Simulation summary

magnesium silver chloride (MgAgCl₃) (P3̄1m), (101̄0) surface, 11.4 Å slab by hybrid DFT (HSE06) → IP 8.23 eV